Computed values

| Crystal | Functional | Remark | Electron barrier [eV] | Hole barrier [eV] |
|---|---|---|---|---|
| rhombohedral MgAl2Se4(0001) contacted by hexagonal Ru(0001) | r2SCAN+rVV10 with HSE06 band edges | this method failed a lab check: a barrier's change between two metals on one substrate | 0.26 | 1.70 |
| Y2Zr2O7 deposited on 1L WSe2 | r2SCAN with hybrid band edges | a learned potential made the glass; this method failed its lab check | 1.935 | 2.029 |